DFT results

Within r2SCAN+rVV10, Bi5K6Zn (space group #59) is found to have a mean atomic volume of 39.8 A^3/atom. In3Pt2Sc2Ti (space group #38) was studied in r2SCAN meta-GGA, where its L* equals 81, its CIELAB a* (+ red, − green) equals 1, its colour coordinate b* equals 4 and its C* (CIELAB color) equals 4. Nb3W13 (space group #38) was studied in r2SCAN meta-GGA, where its smallest tungsten–tungsten separation d_min equals 2.73 Å and its first-neighbor distance r(Nb–W) equals 2.76 Å. CsEu2RbSb2 (space group #99) was studied in r2SCAN+U, where its average spin moment ms per Eu site including the moments it induces equals 6.95 μ_B. Within HSE06 hybrid DFT, Ag2InTe3 (space group #9) is found to have a computed Eg of 0.00 eV. ClNpO8P2 (space group #12) was studied in r2SCAN meta-GGA, where its maximum spin moment within an atomic sphere equals 1.82 μ_B. Within r2SCAN+U, BCu2H2LiO10P2 (space group #15) is found to have a Vzz(Li) of 0.11 ×10²¹ V/m², a quadrupole asymmetry parameter for lithium of 0.82, a size of the Li NMR quadrupolar coupling CQ of 0.106 MHz, a Li NQR frequency ν_NQR (highest line) of 0.059 MHz, a Vzz(Cu) of -18.5 ×10²¹ V/m² and a quadrupole asymmetry parameter for copper of 0.30. Within r2SCAN meta-GGA, Ag2CsF6Ga (space group #148) is found to have a n(Ga 4p) per atom summed over filled states of 0.6, an occupied Ga 4p band center relative to the valence band maximum of -4.65 eV, a n(F 2p) per atom summed over filled states of 5.7 and an occupied F 2p band center relative to the valence band maximum of -3.29 eV. laihunite (Fe3O8Si2) was studied in r2SCAN+U, where its 46 component of the elastic stiffness tensor in Voigt notation equals -9.0 GPa. Al2O6Sb (space group #136) was studied in r2SCAN meta-GGA, where its ħω_p (intraband, unscreened) equals 1.65 eV, its lowest bare plasma energy over all polarisations equals 1.19 eV, its lowest-energy plasmon equals 1.09 eV, its width of the transparency window above the plasmon equals 0.02 eV, its solar absorptance at zero transmittance equals 83 % and its visible light transmittance of a 10 nm film equals 90 %. Within r2SCAN+rVV10, Bi2PdPtSr (space group #11) is found to have a 450 nm reflectance of 38 %, a 550 nm reflectance of 46 %, a 633 nm reflectance of 52 % and a 650 nm reflectance of 53 %. Co4Ge4Y3 (space group #71) was studied in r2SCAN meta-GGA, where its computed Eg equals 0.00 eV. Within r2SCAN meta-GGA, Ge2Rh2Tb (space group #139) is found to have a product of resistivity and electron mean free path along the least favourable axis of 20.9 ×10⁻¹⁶ Ω m². C14H15BrClN3O3 (space group #2) was studied in r2SCAN+rVV10, where its size of the Cl NMR quadrupolar coupling CQ equals 71.9 MHz and its Cl NQR frequency ν_NQR (highest line) equals 36.1 MHz. C2CoDy (space group #38) was studied in r2SCAN meta-GGA, where its mean Bader charge on dysprosium atoms equals 1.79 e, its mean Bader charge on cobalt atoms equals 0.13 e and its mean Bader charge on carbon atoms equals -0.96 e. In5S8 (space group F-43m) was studied in r2SCAN meta-GGA, where its density of states at the Fermi energy equals 0.53 per eV per atom.